First-principles data

AgAu (space group R-3m) by r²SCAN+D4 => density of states within about 0.4 eV of the Fermi energy 0.260 states/eV per atom
Pt3Ge2(100) surface (space group Cmcm), 5.3 Å film by GGA-PBE => mean NN distance 2.527 angstrom, distance between the top and bottom atomic planes of the slab 3.429 angstrom, shortest nearest-neighbor distance 2.450 angstrom
Sc2InN3(10-10) surface (space group P-3m1), 8.4 Å film by r²SCAN => valence band maximum below the vacuum level 3.7 eV
Pt2GeSi (space group Pmn21), (100) surface, 5.5 Å film by GGA-PBE => mean NN distance 2.428 angstrom, distance between the top and bottom atomic planes of the slab 3.833 angstrom, shortest nearest-neighbor distance 2.387 angstrom
LiGdSe2 (space group R-3m) by GGA-PBEsol => maximum atom-resolved spin moment 6.773 μ_B
Sc3CdAg2Sn3 (space group Amm2) by GGA-PBE (remark: doubtful: it includes the strain energy of another functional's geometry) => ΔEf -0.4 eV per atom
SnGeBr2I2 (space group P2/m), sheet, 3 layers by r²SCAN+rVV10 => valence band maximum below the vacuum level 6.0 eV
zinc tantalate(001) surface (space group C2), 5.8 Å film by GGA-PBEsol => mean NN distance 1.851 angstrom, distance between the top and bottom atomic planes of the slab 5.769 angstrom, shortest nearest-neighbor distance 1.781 angstrom
GeSi2N4 (space group I-42d), neutral Si_Ge defect, 28-atom cell by GGA-PBE => mean radial displacement of the defect's first coordination shell (positive outward) -0.094 angstrom, largest displacement magnitude among host-lattice atoms 0.095 angstrom
ordered In0.25Ga0.75Se0.5S0.5 (space group P3m1) by PBE+D3(BJ) => theoretical largest gap near EF 0.939 eV, theoretical E_LUMO − E_HOMO 0.939 eV
lead(II) telluride (space group I4/mmm), neutral V_Te defect, under +1% of biaxial strain in the (001) plane, 32-atom cell by GGA-PBEsol => mean radial displacement of the defect's first coordination shell (positive outward) -0.105 angstrom, largest displacement magnitude among host-lattice atoms 0.542 angstrom
alpha-V2O5 (space group Pmmn), (010) surface, 17.5 Å film by r²SCAN => valence band maximum below the vacuum level 6.9 eV